Simulation summary

* hexagonal V2Rh3Pt3 (P-6m2, #187): DFT (r2SCAN) electric field gradient V_zz at Rh 2.95 ×10²¹ V/m², electric field gradient asymmetry η at the rhodium nucleus 0.25
* monoclinic Rb3Np2ZrS6 (C2/m, #12): r2SCAN+rVV10 electric field gradient V_zz at Zr 1.67 ×10²¹ V/m², electric field gradient asymmetry η at the zirconium nucleus 0.52, modulus of the zirconium nuclear quadrupole coupling e²Qq/h 7.09 MHz, max. NQR freq. (Zr) 2.03 MHz
* Pd2TeO6 (P42/mnm): DFT (r2SCAN) electric field gradient V_zz at Te -1.22 ×10²¹ V/m², electric field gradient asymmetry η at the tellurium nucleus 0.72
* triclinic Ca4MgAl2Si3O14 (P1, #1): DFT (r2SCAN) electric field gradient V_zz at Mg 1.09 ×10²¹ V/m², electric field gradient asymmetry η at the magnesium nucleus 0.94, modulus of the magnesium nuclear quadrupole coupling e²Qq/h 5.23 MHz, max. NQR freq. (Mg) 1.40 MHz